{"formula": "Cs6Sn2Bi3Sb3", "sg": "P1", "xc": "PET-MAD-S 1.6 (machine-learned potential)", "bulk modulus B_0 [GPa]": 15}
{"formula": "rhombohedral GeHfO3", "sg": "R3m, No. 160", "xc": "SevenNet-0 (machine-learned potential)", "bulk modulus B_0 [GPa]": 110}